DFT results

DFT (PBE) gives Y2Co (I4/mcm) an average volume per atom of 23.4 Å3/atom. DFT (r2SCAN) predicts that SrMgHfO4 (Pmc21) has an average volume per atom of 12.3 Å3/atom. DFT (r2SCAN) gives Dy3Ni19B10 (C2/m) a calculated density of 8.79 g/cm³, an energy above the convex hull of competing phases of 6 meV atom⁻¹ and a Fermi-level density of states of 0.52 per eV per atom. DFT (r2SCAN) gives BaRuGe3(112) surface (I4mm) a γ_surf of 0.84 J m⁻². DFT (r2SCAN) gives the (100) surface of LiPbF3 (Amm2) a γ_surf of 0.51 J m⁻². r²SCAN+rVV10 predicts that LaPt (Pmma) has an enthalpy of formation of -1.12 eV/atom. In the lab, LaPt (Cmcm) shows a formation enthalpy of -199 kJ/mol (298 K, high temperature calorimetry). DFT (r2SCAN) predicts that Ba3Ta2O7(001) surface (I4/mmm) has a WF of 2.47 eV. DFT (r2SCAN) predicts that Ca2Pd2Cd (Immm) has a calculated density of 5.95 g/cm³, an energy above the convex hull of competing phases of -22 meV atom⁻¹, a cohesive energy of 3.36 eV/atom and a Fermi-level density of states of 0.40 per eV per atom. r²SCAN+rVV10 gives the (001) surface of RbRh2P2 (I4/mmm) a WF of 1.62 eV. VASP (mBJ) predicts that the GaSb structure under an imposed strain of +1.4% has a log10 of the direct electron-electron-hole Auger recombination coefficient of -28.56 cm⁶/s and an energy offset of the lowest satellite valley (X or L) of 0.231 eV. DFT (r2SCAN) predicts that Lu5Pt2Sb (I4/mcm) has an average volume per atom of 23.8 Å3/atom. DFT (r2SCAN) gives LaNi4In(100) surface (F-43m) (no spin) a WF of 2.89 eV. r²SCAN+rVV10 predicts that Cs2AgSbBr6 double perovskite has a magnetization M of 0.00 Bohr magnetons per atom. optB86b-vdW gives 4H-SnSe2 an enthalpy of formation of -0.34 eV/atom. In the lab, SnSe2 (P-3m1) shows a formation enthalpy of -121.34 kJ/mol, or -0.41919 eV/atom. hybrid DFT (HSE06) predicts that LiSr2Cu3Se4 (P21/m) has a calculated Eg^dir of 1.88 eV. DFT (PBE) predicts that OsSi (Pm-3m) has a calculated density of 14.01 g/cm³, an energy above the convex hull of competing phases of 34 meV atom⁻¹, a cohesive energy of 6.81 eV/atom and a Fermi-level density of states of 0.15 per eV per atom. In the lab, it shows a density of 13.98 g/cm³ (CsCl type). GW (G0W0 from r²SCAN) gives Cs3As2Cl9 (R3m) (start: r²SCAN) a calculated bandgap of 4.75 eV. optB86b-vdW predicts that Tl5GaS4 (P-1) has an average volume per atom of 27.6 Å3/atom. DFT (r2SCAN) gives ordered Sr0.25Ca0.75O (R-3m) a calculated density of 3.87 g/cm³, an energy above the convex hull of competing phases of 21 meV atom⁻¹ and a cohesive energy of 5.56 eV/atom. learned potential, on a structure that it relaxed and DFT didn't predicts that LaNiSi2(110) surface (Cmcm) has a hydrogen adatom adsorption energy Ead predicted by an ML potential on its own relaxed structure of -0.31 eV, a carbon adatom adsorption energy Ead predicted by an ML potential on its own relaxed structure of 2.51 eV and an E_ads(CH3) from MLIP relaxation of 0.25 eV. r²SCAN+rVV10 predicts that TlGeF7 (P2/m) has an enthalpy of formation of -2.33 eV/atom. DFT (r2SCAN) gives CsBaBiF6 (Cmcm) a magnetization M of 0.00 Bohr magnetons per atom. DFT (r2SCAN) predicts that Cs2S2 (Immm) has a magnetization M of 0.00 Bohr magnetons per atom. Our DFT code (PBEsol) predicts that HfO2: monoclinic HfO2 with 1 N, 1 Si and 1 H added, and 1 O removed, in charge state +2, structure f1382e has an energy relative to the initial configuration of -0.67 eV.